monoclinic Cu5 Ni1 Rh2 (space group C2/m)
functional: PBEsol
mean distance from the Rh site to its 14 nearest neighbours: 2.674 Å

monoclinic Al6 Co2 Ni1 Rh3 (space group Pm)
functional: r2SCAN
mean distance from the Rh site to its 14 nearest neighbours: 2.708 Å